First-principles data

At the r²SCAN+rVV10 level, a free-standing HfO2 slab (parent phase: tetragonal P42/nmc, orientation: (112), cation layers: 8) (indexing cell 3.6 Å × 3.6 Å × 5.2 Å, HCl uptake of 3 per 36 Å² per side) (remark: not checked against measurements; it may have no barrier to the lower form; sensitive to the arrangement of H; only metastable) shows a mean bond length of OH bound to 3 cations (at the face with the higher vacuum level) of 2.26 Å, a mean Bader charge of OH bound to 3 cations (at the face with the higher vacuum level) of -0.69 e, a mean bond length of H2O bound to 1 cation (at the face with the higher vacuum level) of 2.15 Å and a mean Bader charge of H2O bound to 1 cation (at the face with the higher vacuum level) of 0.01 e.
According to r²SCAN+rVV10, a free-standing 6-cation-layer (100) slab of body-centred tetragonal P42/mnm ZnO (5.5 × 5.5 × 3.3 Å cell setting, 2×1 lateral supercell, uptake of 2 H2O per 36 Å² of each surface) (remark: not checked against measurements) has a mean bond length of OH bound to 3 cations (at the surface) of 2.06 Å, a mean Bader charge of OH bound to 3 cations (at the surface) of -0.65 e, a mean bond length of H2O bound to 1 cation (at the surface) of 2.08 Å and a mean Bader charge of H2O bound to 1 cation (at the surface) of 0.01 e.